{"formula": "Cr₂Pd₃Pt₅", "sg": "Pm, monoclinic", "xc": "PET-OMat-S (machine-learned potential)", "remark": "not the ground state", "Voigt–Reuss–Hill shear modulus [GPa]": 77.14, "Hill-averaged Young's modulus [GPa]": 197.1, "maximum zone-centre vibrational frequency of the computational cell [1/cm]": 208.5, "mixing energy relative to CrPd₄ and CrPt₄ in the I4/m structure [meV/atom]": -14.66, "polycrystalline Poisson's ratio ν (Hill average)": 0.277, "polycrystalline longitudinal elastic wave velocity vl [km/s]": 4.015}
{"formula": "HfTiMoCo(110) surface", "sg": "F4̄3m, cubic", "case": "4.4 Å slab", "xc": "HSEsol", "WF [eV]": 4.22}
{"formula": "Sc₃Ru₂NiSn₃", "case": "film with its surfaces parallel to the (101̄0) planes, slab thickness of about 13 Å, indexed in the ordered cell, Sc atoms nearest the surface replaced with Lu", "xc": "hybrid DFT (HSE06)", "calculated band gap [eV]": 0.00}
{"formula": "PdAuSn₄", "sg": "P4/mmm, tetragonal", "xc": "hybrid DFT (HSE06)", "formation enthalpy [eV per atom]": -0.25}